Simulation summary

| compound | symmetry | case | method | remark | result |
|---|---|---|---|---|---|
| Co2 Ni1 Pt1 | #139 | neutral Va_Pt defect, cell size N_atoms = 36 | PBEsol | - | density of states within about 0.4 eV of the Fermi energy 1.197 states/eV per atom; spin polarization P close to the Fermi level -64.82 %; total magnetic moment per cell 41.17 Bohr magnetons; largest atomic spin magnetic moment 1.849 Bohr magnetons |
| 1T-NbTe₂ | - | Bi_Te defect, 12.5% Bi doping | optB88-vdW | - | density of states within about 0.4 eV of the Fermi energy 0.646 states/eV per atom |
| Cu1 Ga1 Mg6 O8 | #123 | neutral Va_Mg defect (site 1 of 3), cell size N_atoms = 32 | r²SCAN+D4 | - | density of states within about 0.4 eV of the Fermi energy 0.103 states/eV per atom |
| Pt1 Se1 Te1 | #156 | - | rVV10 | - | density of states within about 0.4 eV of the Fermi energy 0.386 states/eV per atom |
| gamma-TiCu | P4/nmm | Li substituting for Cu, 25% Li | HSE06 | - | density of states within about 0.4 eV of the Fermi energy 0.460 states/eV per atom |
| Ti5Ni3 | P4/mmm | Mn substituting for Ti (14-fold site), 1 in 20 | HISS | doubtful: the cell isn't fully relaxed | density of states within about 0.4 eV of the Fermi energy 0.592 states/eV per atom |
| SrPdSb | I41md | neutral Sr vacancy, 30-atom cell | r²SCAN+SOC | - | density of states within about 0.4 eV of the Fermi energy 0.494 states/eV per atom |
| S7 Se1 Ta1 W3 | #8 | neutral Wᵢ defect, cell size N_atoms = 24 | GFN1-xTB (tight binding) | doubtful: the average over energy may be far from the value at the Fermi level itself, and can even change the other way | density of states within about 0.4 eV of the Fermi energy 0.256 states/eV per atom |
| Ge2 Si4 Sn1 | #1 | Sb_Sn defect (next to 1 Ge, 1 Si and 2 Sn), 1 in every 4 substituted | mBEEF | - | density of states within about 0.4 eV of the Fermi energy 0.202 states/eV per atom |
| HfZr4TiN6 | P3m1 | - | MS0 | - | density of states within about 0.4 eV of the Fermi energy 0.331 states/eV per atom |
| Nb1 Si2 | #151 | neutral Nb_Si defect, cell size N_atoms = 27 | WC | - | density of states within about 0.4 eV of the Fermi energy 0.359 states/eV per atom |
| Cu4 Rh1 Ta1 | #216 | - | r2SCAN | - | density of states within about 0.4 eV of the Fermi energy 0.380 states/eV per atom |